Calculated properties

| Formula | Space group | System | Method | Remark | Nuclear quadrupole coupling constant e²qQ/h of ⁶¹Ni [MHz] | Nuclear quadrupole coupling asymmetry η |
|---|---|---|---|---|---|---|
| anatase TiO2 | I41/amd | Ni on Ti's site, charge -2, spin 1, about D2d symmetry, nucleus: Ni with 6 O at 2.01 to 2.09 Å, part of the defect and with the most spin | HSE06 hybrid DFT | not checked against measurements | 4.99 | 0.00 |